We ran HSE06 on N on O's site next to Nb on Zr's site in monoclinic ZrO2 (space group P21/c) (charge +1, spin 1/2, on the O site with 3 Zr at a mean 2.09 Å, about C1 symmetry, nucleus: Zr with 6 O at 2.06 to 2.25 Å and 1 N at 2.19 Å, 2.19 Å from the atom with the most spin) (remark: this charge is never the stable one) and found that its N↑ − N↓ in the atom's Voronoi cell is 0.001 electrons, its net s-electron spin within the atom's projector augmented-wave sphere is -0.002 electrons, its d-orbital spin population in the atom's PAW sphere is -0.003 electrons and its f-orbital spin population in the atom's PAW sphere is 0.001 electrons.
When an I atom (in I3Si; bonded to Si; one of 3 alike) of the adsorbed product of the step N-H* + SiI4 → N-SiI3* + HI on β-Si3N4(0001) with 6.0 NH2 and 6.0 NH per nm² (coverage 0.67 per nm²) is calculated with r²SCAN ΔSCF on r²SCAN+rVV10 geometries (remark: its lab check passed, but had no case like this; the product may have lower forms), the I 3d5/2 core ionization energy (relative to the vacuum level of the surface with no adsorbate, calibrated using one experimental peak) is 624.59 eV.
We ran ωB97X-D3(BJ) on the WO2(OH)Cl + H2O → WO2(OH)2 + HCl protolysis transition state in the gas phase (on the singlet surface) and found that its unsigned imaginary frequency νi is 743 cm^-1 and its sum of Hirshfeld charges on the atoms of the first reactant is -0.10 e.
When the reaction Ru(cymene)(chd)* → Ru(chd)* + cymene* on Ru(0001) precovered with 3.8 NH per nm² (1.59 nm² cell, chd: 1,3-cyclohexadiene, cymene: p-cymene) is calculated with rev-vdW-DF2 (remark: this method missed its lab check on clean surfaces' barriers; the clean surface's value is doubtful; DFT didn't follow the whole path; the saddle is mainly another motion than the bond's breaking; it binds differently on the clean surface), the coverage-induced shift of the transition-state energy from its clean-surface value, both relative to the gas phase is 0.71 eV.
When gaseous TeH(hmds) (name: (bis(trimethylsilyl)amido)hydridotellurium) is calculated with ωB97M-V//ωB97X-D3(BJ) (remark: not checked against measurements), the first vertical ionization energy is 8.03 eV, the adiabatic ionization potential is 7.28 eV, the adiabatic electron affinity (AEA) is 0.98 eV and the VDE of the anion is 2.47 eV.
When F migration toward the surface in the Ru/Si-terminated CsCl-type RuSi(110) slab (7 F adatoms per cell (9.6 nm⁻²), the most weakly bound one resurfacing from its preferred site at most 2.15 Å deep to its preferred surface site while the rest remain adsorbed) is calculated with r²SCAN+rVV10 on rescaled rev-vdW-DF2 geometries (remark: not checked against measurements; a host atom moved far off its site; metastable, as a structure with a displaced host atom lies over 1 eV lower; the saddle leads to a state with a displaced host atom; not the effective barrier, as the route passes a lower minimum that would trap the atom), the transition-state energy relative to the initial state, excluding zero-point energy is 0.22 eV.
We ran PBEsol on HSE06 geometries on C on Si's site next to Si on C's site in 4H-SiC (space group P63mc) (4H polytype, charge +1, spin 1/2, on the hexagonal site of C and the quasi-cubic site of Si, about Cs symmetry, nucleus: Si with 1 C at 1.84 Å and 3 Si at 2.21 to 2.27 Å, part of the defect and with the most spin) and found that its N↑ − N↓ in the atom's Voronoi cell is 0.223 electrons.
When an O atom (bonded to 3 Zn; to 1 In and 3 Zn without the defect; 1.64 Å from the defect) at interstitial H (charge -1; as a hydroxyl; nearest metals Zn at 2.3 Å, Zn at 2.3 Å, Zn at 2.5 Å, Zn at 2.5 Å and In at 2.6 Å) in amorphous ternary oxide containing indium and zinc in a mole ratio of 1 to 5 is calculated with r²SCAN (remark: such values missed their lab check; a learned potential made the glass; it may ionize in a larger cell; metals trap two of the electrons, and in HSE06 such forms are almost never as stable as charge +1; the sign means little, as η is near 1), the nuclear quadrupole coupling constant C_Q of ¹⁷O is 3.23 MHz and the asymmetry ηQ of the quadrupole coupling tensor is 1.
We ran r²SCAN on In at the Σ7 (321)[-111] symmetric tilt grain boundary in bcc Mo (substituting for Mo 2.3 Å from the boundary plane, one solute atom per 0.93 nm²) (remark: this method missed its lab check) and found that its impurity segregation energy with respect to the substitutional position in bulk Mo (negative = attractive) is -0.46 eV.
When Ru solute at the Σ9(114)[1-10] STGB in fcc Cu (Cu substitutional site, 3.2 Å off the boundary plane, 1 solute/1.08 nm²) is calculated with r²SCAN (remark: this method missed its lab check), the impurity segregation energy with respect to the substitutional position in bulk Cu (negative = attractive) is 0.06 eV.
We ran B3LYP-D4/C-PCM on the TS of Hf–O bond cleavage by OH⁻ in water, for the Hf(OH)3–OHf(OH)3 cluster model of HfO2 (4 further explicit waters, etchant at 1 mol/L, hydrolysis; at this point: Hf-O breaks) and found that its imag. freq. (abs. value) is 75 cm^-1.
We ran r²SCAN on a N–Na defect pair (N_O–Na_Zn) in wurtzite zinc monoxide (charge +4, C1 symmetry, atom: the defect's N, with 2 O, 1 Zn and 1 Na as neighbours) (remark: further local modes may be missing) and found that its largest eigenvalue of the on-site force-constant matrix (all other atoms held fixed) is 58.7 eV/Å², its self-force constant along the middle principal axis with the rest of the lattice frozen is 52.4 eV/Å² and its minimum principal value of the onsite force-constant tensor Φii (all other atoms clamped) is 4.68 eV/Å².
We ran HSE06 (relaxed in HSE06) on substitutional F on the O site in amorphous In-Ga-O (In:Ga = 2:1) (first shell of the O site before the defect is introduced: Ga at 1.83 Å, In at 2.03 and 2.11 Å) (remark: a learned potential made the glass; not checked against measurements; one site in one model) and found that its Fermi level, counted upwards from the conduction band minimum, at which the ion takes two electrons and parts into a neutral O vacancy and a distant ion (charge +1) is 0.79 eV.
We ran r²SCAN+rVV10 on the reaction Sr-O + NH3 → Sr-NH2 + H-O of one molecule with one Sr-O bond in amorphous SrTiO3 (at one 2.41 Å bond picked for a low transition state, with the attacked Sr bonded to 7 O, and the leaving O to 2 Ti and 1 Sr at angles of 106° and 159° to the bond) (remark: a learned potential made the glass; other bonds change too; rough, as the saddle's unstable mode wasn't resolved; the attacked bond doesn't fully break) and found that its transition-state ΔZPE with respect to the free molecule and the bare glass is 0.03 eV.
We ran r²SCAN+rVV10//rev-vdW-DF2 on Ni(tmeda)Cl2* + Al(CH3)2* → Ni(tmeda)Cl* + Al(CH3)2Cl* over Al-terminated NiAl(100) (tmeda: tetramethylethylenediamine) (remark: the same calculation in rev-vdW-DF2 missed its lab check; the barrier may be far too high, as the path may not begin at the reactant's lowest pose; only an estimate, as no saddle converged) and found that its activation energy relative to the separately adsorbed reactants is 1.05 eV.
When GaAlAs2 (P-4m2) with Si on 6.25% of the Al sites (6.8×10²⁰ cm⁻³) (ordered alloy, periodic array of neutral dopants, at the undoped r2SCAN lattice, no spin-orbit coupling) is calculated with LAK on r²SCAN geometries (remark: not checked against measurements), the folding-corrected band slope dE/dk at the Fermi surface relative to the undoped band's is 0.96, the spectral weight of the unfolded band at the Fermi surface is 93 %, the Si contribution to the band at the Fermi level is 4.2 % and the band weight on replaced host atom (undoped, at FS) is 1.0 %.